First-principles data

r²SCAN run on Sc₄Rh₂PdAg in #166 finished: mean interband ε2 from 800 to 2500 nm = 28
r²SCAN run on Ta₆Mo₂Os in #12 finished: mean interband ε2 from 800 to 2500 nm = 31